HSE06 gives H added to a Zn vacancy near the interface of amorphous Al2O3 on amorphous InGaZn4O7 (z = 2.4 Å into amorphous InGaZn4O7, with z = 0 at interface 1) (remark: one site in one model; includes a wider rearrangement of the stack; not checked against measurements) a H dissociation energy to interstitial H 6.9 Å into a-InGaZn4O7, E_F at the VBM of a-InGaZn4O7 of 1.19 eV, a H dissociation energy to interstitial H 6.9 Å into a-InGaZn4O7, E_F at mid-gap of a-InGaZn4O7 of 0.38 eV and an E_b (positive if bound) vs. interstitial H 6.9 Å into amorphous InGaZn4O7, E_F at the conduction band minimum of amorphous InGaZn4O7 of 0.38 eV.